Crystal & Symmetry & System & Method & Remark & Result \\
\hline
monoclinic Ca2Cr3O8 (calcium chromium oxide) & C2/m, no. 12 & neutral vacant calcium site, 26-atom cell, from the pure elements & r2SCAN+rVV10 & doubtful: it includes the strain energy of another functional's geometry & formation energy E_f 8.08 eV \\
orthorhombic Ti-Cu compound TiCu2 & Cmcm, no. 63 & (010) face, 11.3 Å film & HSEsol & - & DOS within ~0.4 eV of E_F 0.405 states/eV per atom \\